DFT results

At the DFT-r2SCAN level, Ca2Rh3PdSb4 [P-4m2] shows a volume-normalized absorption cross section of a small nanosphere in water (400–700 nm) of 29 μm²/μm³ and a volume-normalized absorption cross section of a small nanosphere in water (700–1350 nm) of 6.8 μm²/μm³. According to r²SCAN+rVV10, AgInSbSe4 [Imma, orthorhombic] has a Sb 5s-band center vs. EF (occupied states) of -9.13 eV, a Sb 5p PDOS per atom integrated over occupied states of 2.5, a Se 4p PDOS per atom integrated over occupied states of 4.6 and a Se 4p-band center vs. EF (occupied states) of -2.85 eV. At the DFT-r2SCAN level, SrMgCo2Ge2 [P-3m1, trigonal] shows an electric field gradient Vzz at Ge of 1.27 ×10²¹ V/m², an electric field gradient asymmetry η at the germanium nucleus of 0.67, a Ge quadrupolar coupling constant CQ (absolute value) of 6.02 MHz and a highest zero-field quadrupole resonance frequency of the Ge nuclei of 0.966 MHz. According to r²SCAN+U, CeAsO4 [P21/c] has an As 4p PDOS per atom integrated over occupied states of 1.2, an As 4p-band center vs. VBM (occupied states) of -6.86 eV, an O 2p PDOS per atom integrated over occupied states of 4.9 and an O 2p-band center vs. VBM (occupied states) of -4.54 eV.